Calculated properties

revPBE predicts that LaCuMo2O6 [P4/mmm] (remark: doubtful: it includes the strain energy of another functional's geometry) has a ΔHf of -1.73 eV per atom.
PBE+D3(BJ) gives KBiO2 [R-3m] a B0 of 71 GPa.